Computed values

HSE06 on r2SCAN+rVV10 geometries predicts that magnesium and tungsten co-doped tetragonal-phase HfO2 (P42/nmc), at 6.25% and 6.25% of cation sites, respectively (no applied stress, one SQS realization with cell contents Hf28Mg2W2O64) (remark: not checked against measurements; the tetragonal cell is distorted, and is tetragonal only on average) has a computed energy band gap (counting any defect levels) of 4.35 eV. HSE06 on r2SCAN+rVV10 geometries gives HfO2:Sc,H (Pbcn, Sc cation fraction 3.12%, H anion fraction 1.56%) (no applied stress, one SQS realization with cell contents Hf31ScO63H) (remark: not checked against measurements) a computed energy band gap (counting any defect levels) of 6.40 eV. HSE06 on r2SCAN+rVV10 geometries gives antipolar orthorhombic (Pbca) Hf0.5Zr0.5O2 with La on 12.5% of the cation sites and compensating vacancies on 3.12% of the O sites (clamped to the polar phase's (111) plane at -2% biaxial strain, in its own lowest orientation, one quasi-random Hf14Zr14La4O62 cell) (remark: not checked against measurements) a computed energy band gap (counting any defect levels) of 5.41 eV. HSE06 predicts that monoclinic-phase ZrO2 (P21/c) with 3.12% of anion sites occupied by N and 3.12% by Cl (relaxed lattice, Zr32O60N2Cl2 simulation cell) (remark: not checked against measurements) has a computed energy band gap (counting any defect levels) of 5.02 eV. HSE06 on r2SCAN+rVV10 geometries predicts that w-Al0.75Sc0.25N with 6.25% Hf and 2.08% compensating vacancies on the cation sublattice ((0001)-oriented film at -2% epitaxial strain, biaxial, one Al32Sc12Hf3N48 special quasirandom structure, uniform switching through the hexagonal layered (h-BN-type) phase) has a computed energy band gap (at the transition state) of 2.80 eV. HSE06 predicts that scandium and molybdenum co-doped tetragonal-phase HfO2 (P42/nmc), at 6.25% and 3.12% of cation sites, respectively (no applied stress, one SQS realization with cell contents Hf29Sc2MoO64) (remark: not checked against measurements; the tetragonal cell is distorted, and is tetragonal only on average) has a computed energy band gap (counting any defect levels) of 3.81 eV. HSE06 on r2SCAN+rVV10 geometries predicts that zinc blende Al0.67Sc0.33N with C on 4.17% of the anion sites and O on 4.17% of the anion sites (no applied stress, one SQS realization with cell contents Al32Sc16C2N44O2) (remark: this method missed its lab check) has a computed energy band gap (counting any defect levels) of 3.01 eV. HSE06 on r2SCAN+rVV10 geometries predicts that rs-GaN with 8.33 cation% Be and 8.33 cation% Si (no applied stress, one SQS realization with cell contents Ga40Be4Si4N48) (remark: this method missed its lab check) has a computed energy band gap (counting any defect levels) of 2.30 eV. HSE06 on r2SCAN+rVV10 geometries gives HfO2 in the antipolar Pbca structure with a cation-site Ce doping level of 12.5% (εxx = εyy = -2% referred to the polar phase's (001) plane, this phase's own lowest-energy orientation, one SQS realization, Hf28Ce4O64) (remark: not checked against measurements) a computed energy band gap (counting any defect levels) of 4.01 eV. HSE06 on r2SCAN+rVV10 geometries gives Hf0.5Zr0.5O2 in the tetragonal P42/nmc structure with Sc replacing 6.25% of the cations and Cl replacing 3.12% of the anions (no applied stress, one SQS realization with cell contents Hf15Zr15Sc2O62Cl2) (remark: not checked against measurements; the tetragonal cell is distorted, and is tetragonal only on average) a computed energy band gap (counting any defect levels) of 5.31 eV. HSE06 on r2SCAN+rVV10 geometries gives polar orthorhombic (Pca21) ZrO2 with Er on 6.25% of the cation sites and compensating vacancies on 1.56% of the O sites (clamped to the polar phase's (111) plane at -2% biaxial strain, in its own lowest orientation, one quasi-random Zr30Er2O63 cell) (remark: not checked against measurements; 4f levels left out) a computed energy band gap (counting any defect levels) of 4.79 eV. HSE06 on r2SCAN+rVV10 geometries gives Sn-doped monoclinic ZrO2 (P21/c) with 6.25% of cation sites substituted (εxx = εyy = 0% referred to the polar phase's (111) plane, this phase's own lowest-energy orientation, one SQS realization, Zr30Sn2O64) (remark: not checked against measurements; the monoclinic phase is strongly distorted) a computed energy band gap (counting any defect levels) of 5.62 eV.